First-principles data

Within DFT-r2SCAN, Ni-substituting Ru at the [001] symmetric tilt Σ5 (310) grain boundary in CsCl-type NiAl (replacing the most tightly squeezed nickel atom, one solute atom for every 0.78 nm²) (remark: not checked against measurements) is found to have an energy of the segregated solute minus that of the solute on a substitutional site in bulk NiAl of 0.02 eV.